Within r2SCAN+rVV10, the Ni_i defect in ordered GeSe0.25S0.75 (P-1) (ordered phase of the alloy) is found to have a distance from the Ni atom to its nearest neighbour, S (charge +1) of 2.19 Å, a distance from the Ni atom to its nearest neighbour, S (charge 0) of 2.14 Å and a distance from the Ni atom to its nearest neighbour, S (charge -2) of 2.15 Å.
Phosphorus hopping between interstitial positions in Mo3Al (Pm-3n) (PH3/H2 atmosphere at 1 bar per gas, treated as a dilute solid solution with no compound precipitation) was studied in r2SCAN + harmonic transition-state theory (remark: not checked against measurements), where its log10 of the permeability in atoms/(m s) (100 °C) equals -37.9, its log10 of the permeability in atoms/(m s) (400 °C) equals -10.7 and its log10 of the permeability in atoms/(m s) (800 °C) equals 2.0.
a 6-atom Co cluster on α-cristobalite SiO2(101) with 4.9 Cl per nm² (lowest form found, unreacted with the surface) was studied in r2SCAN+rVV10 (remark: this method missed its lab check; rests on an intact structure that is metastable against reacting with the surface; the reference is hcp Co, though this method puts fcc lower), where its energy per atom relative to the bulk metal equals 2.34 eV.
One impact of a neutral 15 eV Ar atom on pristine (100)-oriented Si0.5Ge0.5 surface with p(2×2)-ordered asymmetric dimers (incident along the normal, aimed at a point 0.1 Å from the highest atom, which is Ge, on a line that passes 0.09 Å from Ge at the top and 1.84 Å from Ge 1.7 Å below the top, slab at 0 K, at the moment of the greatest force on the projectile) was studied in r2SCAN+rVV10 on r2SCAN geometries (remark: not checked against measurements; one trajectory, not a mean), where its potential energy (relative to the slab at rest and the projectile far away) equals 9.27 eV.
The C_O–Ti_Hf pair in monoclinic hafnium oxide (P2_1/c) (charge -1, spin 1/2, on the O site with 4 Hf at a mean 2.20 Å, about C1 symmetry, nucleus: O with 3 Hf at 2.11 to 2.18 Å and 1 Ti at 2.31 Å, 2.55 Å from the atom with the most spin) was studied in r2SCAN on HSE06 geometries (remark: this charge is never the stable one; in a test radical the isotropic part was over 25% off the all-electron value), where its isotropic ¹⁷O hyperfine coupling a equals -30.3 MHz and its axial ¹⁷O hyperfine coupling b (A∥ = a + 2b) equals -10.3 MHz.
An O atom (bonded to 3 Ga at 1.82 to 2.01 Å) in a-InGaZnO4 model prepared by cooling at 3 K/ps (sample 6, generated by quenching, no defect introduced) was studied in DFT-r2SCAN (remark: such values missed their lab check; a learned potential made the glass), where its quadrupole coupling C_Q of ¹⁷O equals 4.78 MHz and its field-gradient asymmetry η equals 0.72.
Within PW6B95-D3(BJ)//ωB97X-D3(BJ), the homogeneous gas reaction in which SiHCl(CH3)2 and AlH3 swap ligands to yield SiH2ClCH3 and AlH2(CH3) (remark: not checked against measurements) is found to have a reaction enthalpy at 298 K of 6.6 kJ/mol.
Within HISS, Cl on O's site in amorphous Ga-Zn oxide (Ga:Zn = 2:1) (at an O site originally bonded to Ga at 1.94 Å, Zn at 1.97 Å, Zn at 1.98 Å, Ga at 2.13 Å) (remark: a learned potential made the glass; not checked against measurements; one site in one model) is found to have a Fermi level, counted upwards from the conduction band minimum, at which the ion takes two electrons and parts into a neutral O vacancy and a distant ion (charge +1) of -0.37 eV.
Within RPBE//r2SCAN+rVV10, the removal of one surface atom as H2O(g) on surface formed by adsorbing HCl on bare rutile GeO2(110) at an areal density of 2.8 nm⁻² (periodic surface cell, 1.07 nm² in area) (remark: not checked against measurements; an upper bound; sensitive to the slab's thickness) is found to have a removal energy (at the easiest site found, with any ligands taken from the surface) of 1.98 eV.
wz-Al0.75Sc0.25N:Mg,Si with 2.08% Mg and 2.08% Si as percentages of all cation sites (fully relaxed, one Al34Sc12SiMgN48 SQS, lowest unconstrained polarization switching pathway found for 48 f.u.) was studied in r2SCAN+rVV10, where its volume per cation site (at the transition state) equals 22.78 Å³, its c/a ratio (at the transition state) equals 1.550 and its calculated band gap (at the transition state) equals 3.36 eV.
Within transition-state theory on PBEsol, a single W adatom on Cu(111) with 0.25 ML Ge substituted into the top layer (remark: not checked against measurements; the adatom is metastable, as it's lower once it enters or rearranges the surface; functionals disagree on its spin; the added element's arrangement is assumed; the prefactor is assumed, and may be tenfold off) is found to have a rate per path of hopping in the easiest direction (25 °C) of 2.9e+11 s⁻¹.
Within DFT-r2SCAN, a Zn atom (bonded to 4 O; 3.82 Å from the defect) at interstitial H (charge -1; as H on metal; nearest metals Zn at 1.7 Å, Zn at 1.7 Å, Zn at 2.6 Å, Zn at 2.7 Å and Zn at 3.0 Å) in amorphous InGaZnO_x (In/Ga/Zn molar ratio 2/1/3) (remark: such values missed their lab check; a learned potential made the glass; usually not the lowest form at this charge; includes a lasting rearrangement of the glass) is found to have a quadrupole coupling C_Q of ⁶⁷Zn of -16.5 MHz and a field-gradient asymmetry η of 0.39.
Within r2SCAN on HSE06 geometries, F on O's site next to Ge on Zr's site in monoclinic ZrO2 (P21/c) (charge 0, spin 1/2, on the O site with 3 Zr at a mean 2.09 Å, about C1 symmetry, nucleus: F with 2 Zr at 2.10 to 2.22 Å, part of the defect, 2.48 Å from the atom with the most spin) (remark: this charge is never the stable one) is found to have a net spin on the atom (in its Voronoi cell) of 0.040 electrons.
One H2O molecule in Si40O70 model of amorphous SiOₓ with x = 1.75 (at one cell's bottleneck, in a ring of 10 Si and 9 O atoms, centred 2.03 Å from the nearest atom of the undisturbed glass, closest contact H to O 1.68 Å, at the transition state) was studied in r2SCAN+rVV10 (remark: the glass is a bond-switching model), where its Bader charge of the molecule equals -0.02 e, its longest bond length in the molecule equals 0.967 Å, its largest displacement of an atom of the glass equals 0.61 Å and its strain energy of the glass equals 0.54 eV.
I-doped cubic ZnS (F-43m) with 6.25% of the S sites substituted (1.6×10²¹ cm⁻³) (periodic dopants in the neutral charge state, lattice vectors of the r2SCAN-relaxed undoped host, spin-orbit effects omitted) was studied in TASK on r2SCAN geometries (remark: not checked against measurements), where its shift of the valence band edge on doping (aligned at the host's cores) equals -0.014 eV, its spectral weight kept by the valence band edge equals 95 % and its share of the valence band edge on I equals 4.9 %.
initially clean GaN(10-10) after adsorption of 4.1 H atoms per nm² (periodic surface cell, 0.99 nm² in area) was studied in RPBE//r2SCAN+rVV10, where its shift of the vacuum level from the unmodified surface (against the potential deep in the slab) equals -0.02 eV.
An O atom (bonded to 2 In and 2 Zn; 2.52 Å from the defect) at an O vacancy holding one H (charge -1; as H on metal; the missing O was bonded to 2 In and 2 Zn; nearest metals Zn at 1.8 Å, In at 1.9 Å, In at 1.9 Å, Zn at 2.5 Å and Zn at 3.1 Å) in amorphous In-Ga-Zn oxide (In:Ga:Zn = 5:1:6) was studied in DFT-r2SCAN (remark: such values missed their lab check; a learned potential made the glass; the structure isn't a minimum in HSE06; metals trap two of the electrons, and in HSE06 such forms are almost never as stable as charge +1), where its quadrupole coupling C_Q of ¹⁷O equals 1.50 MHz and its field-gradient asymmetry η equals 0.24.
Within DFT-r2SCAN, Ga at the Si site near the SiO2-on-Al0.25Ga0.75N polar-face interfaces (1.8 Å into a-SiO2 from interface 1, where SiO2 meets the metal-polar (0001) face of Al0.25Ga0.75N, site with 4 bonds to O) (remark: one site in one model; shallow levels aren't counted) is found to have a stable charge with the Fermi level at the VBM of Al0.25Ga0.75N of 0.00 e and a stable charge with the Fermi level at the CBM of Al0.25Ga0.75N of -1 e.
Within ωB97M-V with measured sublimation enthalpies and rev-vdW-DF2's formation energy of the solid, the reaction MoF6(g) + 14/3 SiH3Cl(g) → MoSi2(s) + 7/6 SiCl4(g) + 3/2 SiF4(g) + 7 H2(g) (remark: this method missed its lab check) is found to have a reaction enthalpy at 298 K of -10.58 eV.
Within HSE06 on r2SCAN geometries, an O atom (bonded to 2 Ga and 1 Zn; 2.95 Å from the defect) at interstitial H (charge -1; as H on metal; nearest metals Ga at 1.6 Å, Zn at 2.0 Å, Ga at 3.1 Å, Zn at 3.1 Å and Zn at 3.2 Å) in amorphous gallium zinc oxide with an atomic Ga:Zn ratio of 5:1 (remark: such values missed their lab check; a learned potential made the glass; usually not the lowest form at this charge; includes a lasting rearrangement of the glass) is found to have a quadrupole coupling C_Q of ¹⁷O of 4.61 MHz.
Within RPBE//r2SCAN+rVV10, the etch step *RuCl + *Cl → RuCl2(g) (the Ru is an adatom, and takes Cl from the terrace) on Ru(10-10) with a terrace Cl coverage of 1.1 nm⁻² (periodic surface cell, 0.92 nm² in area) (remark: not checked against measurements; its electronic state is in doubt; r2SCAN+rVV10's magnetism here may be an artefact) is found to have a reaction energy (to the adsorbed products, before desorption) of 0.36 eV and a reaction energy (to the adsorbed product in its lowest form found) of 0.06 eV.
Within r2SCAN ΔSCF on HSE06 geometries, a C atom (bonded to 1 C at 1.57 Å and 3 Si at 1.93 to 1.95 Å; 1.7 Å from the defect's centre; 3.9 Å into the 4H-SiC from the interface) at a Si vacancy (charge +1; spin moment 1 μB; 5.3 Å into the 4H-SiC from the interface) in a stack of SiO2 on 4H-SiC(11-20) (remark: atoms' shifts narrowly missed their lab check; one small model of the interface; the mean of any spin-split line; atoms move off their sites) is found to have a core-level C 1s binding-energy shift (relative to the mean line inside the 4H-SiC without the defect) of 1.21 eV.
the Ta(CH3)3Cl–Cl bond-breaking step Ta(CH3)3Cl2* → Ta(CH3)3Cl* + Cl* on Al-terminated Al3Ta(110) with 7.2 CH3 nm⁻² preadsorbed (slab area 1.4 × 10⁻¹⁴ cm² per cell) was studied in harmonic transition-state theory on RPBE//rev-vdW-DF2 (remark: the layer has a lower arrangement that the search missed; only an estimate, as no saddle converged; may be too fast, as any rise to the separated fragments isn't counted), where its log10 of the reaction probability per collision from the gas (300 °C, if the layer doesn't block it) equals -32.9.
Within TASK on r2SCAN geometries, Sb-doped cubic SrTiO3 (Pm-3m) with 6.25% of the Ti sites substituted (1.0×10²¹ cm⁻³) (periodic dopants in the neutral charge state, lattice vectors of the r2SCAN-relaxed undoped host, spin-orbit effects omitted) (remark: not checked against measurements; forms that distort the whole host were lower) is found to have a Fermi level above the conduction band edge (undoped host with as many electrons in jellium) of 0.140 eV.